{"formula": "Hg2SSe", "sg": "I-42d", "case": "(110) surface, 12.7 Å film", "xc": "Stillinger-Weber (force field)", "surface energy [J/m²]": 0.59}
{"formula": "Ag2AsS3", "sg": "Imm2", "case": "(010) surface, 22.8 Å film", "xc": "PET-OMAD-S (machine-learned potential)", "surface energy [J/m²]": 0.20}
{"formula": "Y2SiSe", "sg": "R-3m", "case": "(11-20) slab, 12.1 Å film", "xc": "mBEEF", "remark": "doubtful: it includes the strain energy of another functional's geometry", "surface energy [J/m²]": 1.24}
{"formula": "La3In2Ga", "sg": "P-3m1", "case": "(10-10) slab, 14.1 Å film", "xc": "HSE06", "remark": "doubtful: it includes the strain energy of another functional's geometry", "surface energy [J/m²]": 0.92}
{"formula": "La5P4As", "sg": "Immm", "case": "(100) slab, 8.5 Å film", "xc": "HSE06", "remark": "doubtful: it includes the strain energy of another functional's geometry", "surface energy [J/m²]": 1.19}
{"formula": "SrLaAsS", "sg": "R3m", "case": "(11-20) surface, 4.3 Å film", "xc": "PBEsol", "surface energy [J/m²]": 0.83}
{"formula": "Mg2SeTe", "sg": "R3m", "case": "(11-20) surface, 19.7 Å film", "xc": "LDA", "remark": "doubtful: it includes the strain energy of another functional's geometry", "surface energy [J/m²]": 0.43}
{"formula": "Co2AgCu2Al5", "sg": "Cm", "case": "(010) slab, 8.0 Å film", "xc": "HSE06", "remark": "doubtful: it includes the strain energy of another functional's geometry", "surface energy [J/m²]": 1.58}
{"formula": "CuGeSiP3", "sg": "Cm", "case": "(010) slab, 7.5 Å film", "xc": "PET-OMAD-S (machine-learned potential)", "surface energy [J/m²]": 0.89}
{"formula": "CoCu6", "sg": "R-3m", "case": "(0001) slab, 14.4 Å film", "xc": "BEEF-vdW", "remark": "doubtful: it includes the strain energy of another functional's geometry", "surface energy [J/m²]": 1.23}
{"formula": "LaYBi", "sg": "P4/nmm", "case": "(100) slab, 6.9 Å film", "xc": "PBEsol", "surface energy [J/m²]": 1.01}
{"formula": "Ba2MgSn6", "sg": "P-3m1", "case": "(11-20) slab, 10.4 Å film", "xc": "r2SCAN", "surface energy [J/m²]": 0.51}